Crystal	Symmetry	Method	Shear modulus (Hill average) [GPa]	Young's modulus (Hill average) [GPa]	Highest zone-centre vibration of the computed cell [cm⁻¹]	Energy of mixing from Ta6GeSi and Ta6SnSi in the Pm-3 structure [meV/atom]	Poisson's ratio (Hill average)	Longitudinal speed of sound in a polycrystal [km/s]
Ta₁₂SnGeSi₂	Fm3̄	PET-OMAD-S (machine-learned potential)	82.67	216.2	256.5	-3.333	0.308	4.471